r2SCAN0+D4 predicts that Cu2AlGaSe4 (space group I-4) has a calculated largest gap near E$_{F}$ of 2.510 eV and a calculated gap between the highest occupied and lowest unoccupied levels of 2.510 eV. As measured, CuAl0.5Ga0.5Se2 (alloy) has a band gap of 2.21 eV (single crystal, 10 K, from A exciton series, wavelength-modulated reflectivity).

rev-vdW-DF2 gives a neutral Se-on-W antisite (next to 6 S) in W2Mo2S7Se (space group Cm) (24-atom cell) a calculated largest gap near E$_{F}$ of 0.459 eV and a calculated gap between the highest occupied and lowest unoccupied levels of 0.028 eV.

MS2 predicts that P substituting for S (next to 1 Mg and 3 Zn) in Mg2CdZnS4 (space group R3m) (1 in 16) (remark: doubtful) has a calculated largest gap near E$_{F}$ of 1.614 eV.

DFT (PBEsol) gives lead replacing copper in Cs$_{2}$AuCuO$_{2}$ (space group C2/m) (1 out of 6) a calculated largest gap near E$_{F}$ of 0.500 eV and a calculated gap between the highest occupied and lowest unoccupied levels of 0.000 eV.